Simulation summary

[r²SCAN+SOC] intermetallic Ba8Cu3Au3Zn2 (P1, No. 1) (remark: doubtful: it includes the strain energy of another functional's geometry): relative energy vs. the Fmm2 ordering with 100% heteroatomic pairs = 2.449 meV/atom